Simulation summary

| crystal | case | method | remark | bond dissociation energy at 0 K [eV] |
|---|---|---|---|---|
| gas-phase dissociation InMe(hfac) → InMe + hfac | hfac: hexafluoroacetylacetonato | B2GP-PLYP-D3(BJ)//ωB97X-D3(BJ) | not checked against measurements | 2.88 |
| gas-phase dissociation GaH2(SiMe3) → GaH(SiMe3) + H | - | ωB97M-V//ωB97X-D3(BJ) | not checked against measurements | 3.29 |
| gas-phase dissociation RhMeCl2 → RhCl2 + CH3 | - | B2GP-PLYP-D3(BJ)//ωB97X-D3(BJ) | not checked against measurements; a ground state's spin is unsure | 2.02 |
| gas-phase dissociation SiCl2(py) → SiCl2 + pyridine | py: pyridine | ωB97M-V//ωB97X-D3(BJ) | not checked against measurements | 1.00 |
| the gas-phase dissociation YMeCl2 → YCl2 + CH3 | - | r2SCAN-D4//ωB97X-D3(BJ) | not checked against measurements | 2.72 |
| gas-phase dissociation SiMe(NHMe) → SiMe + NHMe | - | PBE0-D3(BJ)//ωB97X-D3(BJ) | not checked against measurements | 4.16 |
| gas-phase dissociation Zn(OEt)2 → Zn(OEt) + OEt | - | ωB97M-V//ωB97X-D3(BJ) | not checked against measurements; a structure keeps a stray imaginary mode | 3.51 |
| the gas-phase dissociation SiF2Br → SiF2 + Br | - | r2SCAN-D4//ωB97X-D3(BJ) | not checked against measurements | 2.31 |
| gas-phase dissociation IrCp(CO)(SMe2) → Ir(CO)(SMe2) + Cp | - | PBE0-D3(BJ)//ωB97X-D3(BJ) | not checked against measurements | 3.57 |
| gas-phase dissociation Rh(Me-amd)(CO)2 → Rh(CO)2 + Me-amd | Me-amd: N,N'-dimethylacetamidinato | ωB97M-V//ωB97X-D3(BJ) | not checked against measurements | 3.79 |
| gas-phase dissociation VCl3(NHMe) → VCl2(NHMe) + Cl | - | r2SCAN-D4//ωB97X-D3(BJ) | not checked against measurements | 3.81 |
| gas-phase dissociation Sn(NEtMe) → Sn + NEtMe | - | PBE0-D3(BJ)//ωB97X-D3(BJ) | not checked against measurements; an atom's spin-orbit lowering may be too small | 2.42 |
| gas-phase diatomic ReBr dissociating to Re + Br | - | B2GP-PLYP-D3(BJ)//ωB97X-D3(BJ) | not checked against measurements; includes a large, rough spin-orbit shift; a ground state's spin is unsure | 2.51 |
| the gas-phase dissociation SiF2I → SiF2 + I | - | CCSD(T)//ωB97X-D3(BJ) | not checked against measurements | 1.06 |
| the gas-phase dissociation SnMe2(NMe2) → SnMe(NMe2) + CH3 | - | ωB97M-V//ωB97X-D3(BJ) | not checked against measurements | 1.23 |
| gas-phase dissociation HfCl(NMe2)3 → Hf(NMe2)3 + Cl | - | ωB97M-V//ωB97X-D3(BJ) | not checked against measurements | 5.74 |
| the gas-phase dissociation Mo(NtBu)Br2 → MoBr2 + NtBu | - | r2SCAN-D4//ωB97X-D3(BJ) | not checked against measurements | 4.86 |
| gas-phase dissociation Ru(allyl)(CO) → Ru(CO) + allyl | - | PBE0-D3(BJ)//ωB97X-D3(BJ) | not checked against measurements | 2.81 |
| gas-phase dissociation VMe → V + CH3 | - | ωB97M-V//ωB97X-D3(BJ) | not checked against measurements; a ground state's spin is unsure | 2.22 |
| bond scission in a free CF3CH2CHF2 molecule to form CHF2CH2 and CF3 | parent molecule: 1,1,1,3,3-pentafluoropropane | ωB97M-V//ωB97X-D3(BJ) | not checked against measurements | 4.31 |
| the gas-phase dissociation W(CO)4(OH2) → W(CO)3(OH2) + CO | - | PBE0-D3(BJ)//ωB97X-D3(BJ) | not checked against measurements | 2.00 |
| F atom loss from gaseous WFCl3 to form WCl3 | - | ωB97M-V//ωB97X-D3(BJ) | not checked against measurements | 5.08 |
| gas-phase dissociation PH2(OtBu) → PH2 + OtBu | - | B2GP-PLYP-D3(BJ)//ωB97X-D3(BJ) | not checked against measurements | 3.35 |
| gas-phase dissociation C6H5F → C6H4F (SMILES Fc1[c]cccc1) + H | parent molecule: fluorobenzene | PBE0-D3(BJ)//ωB97X-D3(BJ) | not checked against measurements | 4.77 |
| Cl atom loss from gaseous MoSCl4 to form MoSCl3 | - | CCSD(T)//ωB97X-D3(BJ) | not checked against measurements; some of this molecule's thresholds have a large triples correction | 2.16 |
| gas-phase dissociation AlMeF2 → AlF2 + CH3 | - | PBE0-D3(BJ)//ωB97X-D3(BJ) | not checked against measurements | 3.49 |
| the gas-phase dissociation LuMe2 → LuMe + CH3 | - | PBE0-D3(BJ)//ωB97X-D3(BJ) | not checked against measurements | 2.19 |
| gas-phase diatomic AlH dissociating to Al + H | - | ωB97M-V//ωB97X-D3(BJ) | not checked against measurements | 3.12 |
| gas-phase fragmentation of Ba(OH) into atomic barium and OH | - | PBE0-D3(BJ)//ωB97X-D3(BJ) | not checked against measurements | 4.53 |
| the gas-phase dissociation TaHF3 → TaHF2 + F | - | CCSD(T)//ωB97X-D3(BJ) | not checked against measurements; a ground state's spin is unsure | 5.98 |
| H atom loss from gaseous LaH2(OH) to form LaH(OH) | - | CCSD(T)//ωB97X-D3(BJ) | not checked against measurements | 2.85 |
| the gas-phase dissociation SiEt(OMe) → SiEt + OCH3 | - | ωB97M-V//ωB97X-D3(BJ) | not checked against measurements | 4.71 |